Calculated properties

K3NaS2 [P-4m2]
functional: r2SCAN
electron effective mass m*: 0.36 m₀